Calculated properties

a layer of atomic H on the Si-terminated PtSi(011) surface, axes b < a < c, 10.1 H atoms/nm² by r2SCAN+rVV10 on rescaled rev-vdW-DF2 geometries (remark: the same calculation in rev-vdW-DF2 missed its lab check on pure metals; metastable, as a structure with two adatoms bonded lies lower) => mean E_ads per H vs. ½ H2(g), negative = exothermic -0.40 eV